5-layer stack of MoS2 in AbA CaC AbA BcB CbC stacking, sites lettered from the bottom, anions in capitals by optB86b-vdW (remark: not checked against measurements) => V_2 − V_1 (mean electrostatic potential at each layer's atoms, layers numbered from the bottom) 65.5 mV, V_3 − V_2 (mean electrostatic potential at each layer's atoms, layers numbered from the bottom) -58.1 mV, V_4 − V_3 (mean electrostatic potential at each layer's atoms, layers numbered from the bottom) -59.6 mV, V_5 − V_4 (mean electrostatic potential at each layer's atoms, layers numbered from the bottom) -9.2 mV
a 4-layer stack of WSe2 in AbA CaC AcA CaC stacking, sites lettered from the bottom, anions in capitals by rev-vdW-DF2 (remark: not checked against measurements) => V_2 − V_1 (mean electrostatic potential at each layer's atoms, layers numbered from the bottom) 61.2 mV, V_3 − V_2 (mean electrostatic potential at each layer's atoms, layers numbered from the bottom) 0.6 mV, V_4 − V_3 (mean electrostatic potential at each layer's atoms, layers numbered from the bottom) -9.7 mV
a 5-layer stack of BN in Ab Ca Ab Ca Ac stacking, sites lettered from the bottom, anions in capitals by DFT (LDA) (remark: not checked against measurements) => V_2 − V_1 (mean electrostatic potential at each layer's atoms, layers numbered from the bottom) -126.5 mV, V_3 − V_2 (mean electrostatic potential at each layer's atoms, layers numbered from the bottom) 136.7 mV, V_4 − V_3 (mean electrostatic potential at each layer's atoms, layers numbered from the bottom) -139.5 mV, V_5 − V_4 (mean electrostatic potential at each layer's atoms, layers numbered from the bottom) -19.6 mV
5-layer-thick WS<sub>2</sub> film stacked AbA-BaB-AcA-CbC-BcB, sites lettered from the bottom, anions in capitals by optB86b-vdW (remark: not checked against measurements) => V_2 − V_1 (mean electrostatic potential at each layer's atoms, layers numbered from the bottom) 7.4 mV, V_3 − V_2 (mean electrostatic potential at each layer's atoms, layers numbered from the bottom) -56.9 mV, V_4 − V_3 (mean electrostatic potential at each layer's atoms, layers numbered from the bottom) -57.8 mV, V_5 − V_4 (mean electrostatic potential at each layer's atoms, layers numbered from the bottom) -8.0 mV